## KCaO3(O2)2 in C2
DFT-r2SCAN results
calculated electronic band gap: 1.02 eV

## alpha-PdSn2
DFT-r2SCAN results
bulk modulus K: 92 GPa